Q: What does r²SCAN+rVV10 give for amorphous Zr0.5Si0.37Ti0.13O2 (remark: a learned potential made the glass)?
A: The density is 3.928 g/cm3, the elastic modulus is 99.2 GPa, the average number of nearest neighbors per cation is 5.27, the average nearest-neighbor bond length is 1.957 Å and the formation energy relative to the pure elements is -3.32 eV atom⁻¹.

Task: estimate the r²SCAN+rVV10 result for amorphous Si0.22C0.78 (2.014 g/cm3) (remark: a learned potential made the glass).
Answer: elastic modulus 159 GPa, average atomic coordination 3.23, average nearest-neighbor bond length 1.679 Å, formation energy relative to the pure elements 0.581 eV atom⁻¹ and hydrostatic pressure P -3.5 GPa